Simulation summary

formula; symmetry; case; theory; remark; result
H₃PO₄-mediated aqueous Si–O bond hydrolysis in the Si(OH)₃-OSi(NH₂)₃ cluster model of SiO_xN_y; -; 3 further explicit waters, etchant at 1 mol/L, associative path; ωB97M-V/SMD//B3LYP-D4; this method missed its lab check; "gas-phase electronic contribution to ΔG‡ at 25 °C 250.5 kJ/mol; solvation part of ΔG_act (continuum model, T = 25 °C) -175.3 kJ/mol; zero-point vibrational energy (ZPVE) contribution to the Gibbs energy of activation at 25 °C 3.1 kJ/mol; thermal correction to ΔH‡ at 25 °C (ZPE not included) -2.5 kJ/mol; contribution of the entropy of activation to ΔG‡ at 25 °C (−TΔS‡) 5.5 kJ/mol"
monoclinic HfO2; P21/c; Nb on Hf's site next to Sc on Hf's site, charge +1, spin 1/2, about C1 symmetry; HSE06 hybrid DFT; -; "total net spin on hafnium atoms -0.03 electrons; total net spin on niobium atoms 0.00 electrons; total net spin on oxygen atoms 1.04 electrons; total net spin on scandium atoms -0.01 electrons"
anatase (TiO₂); -; Co substituting for Ti, charge +2, spin 3/2, about C1 symmetry, nucleus: Ti with 6 O at 1.86 to 2.32 Å, 3.13 Å from the atom with the most spin; r2SCAN on HSE06 geometries; "not checked against measurements; a lower, rearranged state exists"; nuclear quadrupole coupling constant CQ of ⁴⁷Ti 28.1 MHz
wurtzite GaN; P63mc; Ca on Ga's site next to P on N's site, net spin 1 μB at charge +2 and 0 μB at charge +1, in a metastable form at charge +2; DD-r2SCAN; "it has rearranged away from the named sites; one charge is never the lowest (negative U)"; "(1+/2+) double donor level above the valence band 0.29 eV; (1+/2+) double donor level below the conduction band 3.40 eV"
β-Si3N4(0001) with 6.0 NH2 and 6.0 NH per nm²; -; "band of the N-H stretch of hydrogen-bonded NH bonded to two Si (the lower in wavenumber of 2 such; one mode per cell) at the reacting site after the step N-H* + SiHCl3 → N-SiHCl2* + HCl, 1.5 nm² cell"; DFT (PBEsol); "not checked against measurements; the product may have lower forms; rough, from few k-points"; IIR per cell (in-plane, x + y) 1800 km/mol
ZrHfO₄; Pc; pair made of Si substituting for Hf and Sr substituting for Hf, polar orthorhombic phase, Hf and Zr in alternate (001) planes, charge -1, spin 1/2, about C1 symmetry, nucleus: Sr with 8 O at 2.35 to 2.93 Å, part of the defect, 4.54 Å from the atom with the most spin; HSE06 hybrid DFT; "this charge is never the stable one; the isotropic part lacks core polarization"; "isotropic HFC of ⁸⁷Sr -4.40 MHz; axial part (A∥ − A_iso)/2 of the ⁸⁷Sr hyperfine interaction -1.28 MHz"
monoclinic ZrO₂; -; pair made of N substituting for O and Y substituting for Zr, charge -1, spin 1/2, on the O site with 4 Zr at a mean 2.21 Å, about C1 symmetry, nucleus: O with 3 Zr at 2.13 to 2.24 Å and 1 Y at 2.29 Å, 2.81 Å from the atom with the most spin; HSE06 hybrid DFT; this charge is never the stable one; "isotropic ¹⁷O hyperfine constant A_iso -4.87 MHz; ¹⁷O dipolar hyperfine coupling T (A∥ = a_iso + 2T) -3.62 MHz; ¹⁷O quadrupole coupling constant 1.11 MHz; ηQ 0.64; N↑ − N↓ in the atom's Voronoi cell 0.019 electrons; site-projected net spin of s character (PAW sphere) 0.001 electrons"
reaction Ir(C2H4)2(acac)* → Ir(CH3C(O)CC(CH3)O)(C2H4)2* + H* on Ir(211) precovered with 7.7 NH per nm²; -; 1.82 nm² cell, acac: acetylacetonate; rev-vdW-DF2; the barrier may be far too high, as the path may not begin at the reactant's lowest pose; "C-H separation at the saddle point for the dissociating bond 1.53 Å; modulus of the imaginary harmonic frequency of the transition structure on a rigid slab 858 cm⁻¹; q_Bader(ads) at the TS -0.29 e; zero-point energy contribution to the forward activation barrier -0.17 eV"